Q: What does GGA-PBEsol give for rhombohedral indium gallium aluminum oxide (In₂GaAlO₆) (R3)?
A: The calculated Eg is 2.12 eV.

Task: estimate the GGA-PBE result for tetragonal tungsten sulfide (WS₃) (P4/ncc).
Answer: calculated Eg 0.82 eV